| Crystal | Case | Functional | Remark | Result |
|---|---|---|---|---|
| α-cristobalite SiO2(101) with a single-silanol surface concentration of 4.9 × 10¹⁴ cm⁻² | reaction O-SiH3* + glycol → O-SiH2(OCH2CH2OH)* + H2 (co-reactant's ligand exchange; following O-H* + SiH3(NiPr2) → O-SiH3* + HNiPr2; the grafted Si is bonded to one O of the surface), 1.63 nm² cell | rev-vdW-DF2//r2SCAN+rVV10 | r2SCAN+rVV10 missed its lab check on barriers; a higher saddle may lie on the way | transition-state energy above the adsorbed reactants 1.43 eV; E(TS) − E(separated reactants) 0.45 eV; reverse activation energy relative to the adsorbed products 1.95 eV |
| Br-covered Nb(110) at a coverage of 4.3 Br atoms/nm², starting from the clean surface | 0.92 nm² cell | rev-vdW-DF2//r2SCAN+rVV10 | r2SCAN+rVV10 missed its lab check on level shifts | work function 4.29 eV; work function change relative to the unmodified surface -0.43 eV |